Ac1 La2 O8 Pu1 [P2/m, monoclinic] by r²SCAN+U => magnitude of the Pu spin magnetic moment with spin-orbit coupling 1.12 μ_B, total ms (with SOC) 0.95 μB per formula unit